formula  case  functional  remark  Al segregation energy with respect to the middle of the slab (negative values favor segregation) [eV per Al]
isolated slab with 6 metal-atom layers built from bulk P21/c HfO2 in the (-111) orientation  clean film with 2 Al on the Hf sublattice and 1 O vacancy per cell (A = 44 Å²), Al in the cation layer nearest the vacuum  PBEsol on r²SCAN+rVV10 geometries  the same calculation in r2SCAN+rVV10 missed its lab check  -0.608